Simulation summary

Formula  Symmetry  Case  Theory  Formation energy (EF = Eg/2) [eV]
orthorhombic CuNbS3  No. 62  vanadium atom occupying a Nb lattice site, in the growth that favours it most  r2SCAN with HSE06 band edges  0.60